Calculated properties

the reaction HCOO* → HCO* + O* on Ir(100) / harmonic transition-state theory on r2SCAN+rVV10//rev-vdW-DF2 (remark: the same calculation in rev-vdW-DF2 missed its lab check on barriers) / base-10 logarithm of the forward reaction rate constant in s⁻¹ at 200 °C: 5.0 / base-10 logarithm of the forward reaction rate constant in s⁻¹ at 300 °C: 6.3 / base-10 logarithm of the forward reaction rate constant in s⁻¹ at 400 °C: 7.2 / log₁₀(k_−1/s⁻¹), reverse step, per site with θ = 1 for each reacting adsorbate, T = 300 °C: 6.5
the reaction RhCl(CO)2* → Rh(CO)2* + Cl* on Rh(211) precovered with 7.5 O per nm², 1.07 nm² cell / harmonic transition-state theory on optB88-vdW//rev-vdW-DF2 (remark: the same calculation in rev-vdW-DF2 missed its lab check on clean surfaces' barriers; the layer rearranges into a higher form than its reference, and a lower one may exist; the barrier may be too high, as the path starts above the reactants' lowest state; may be too fast, as any rise to the separated fragments isn't counted) / base-10 logarithm of the forward reaction rate constant in s⁻¹ at 200 °C: 10.2 / base-10 logarithm of the forward reaction rate constant in s⁻¹ at 300 °C: 10.8 / base-10 logarithm of the forward reaction rate constant in s⁻¹ at 400 °C: 11.2